Computed values

SnGa4O7 [Pmn21], Al substituting for Sn, 1 in 4 by HSE → calculated width of the largest electronic gap close to E_F 3.146 eV, calculated HOMO-LUMO energy gap ΔE_HL 0.000 eV
EuGe3Pd (100) surface [I4mm], 6.6-Å-thick slab by HISS → N(E) within ~0.2 eV of E_F 0.331 states/eV per atom, near-E_F spin polarization 3.60 %, maximum site-projected spin moment 6.976 μB